{"compound": "VPdSi", "space_group": "#189", "method": "GGA-PBE", "remark": "not the ground state", "energy of formation [eV/atom]": -0.47}